Calculations on Hg2Li2Fr2Te3Se (space group #5) with r2SCAN meta-GGA yield a theoretical band gap of 1.0 eV. Calculations on AgHg3 (space group #65) with HISS yield a theoretical band gap of 0.0 eV.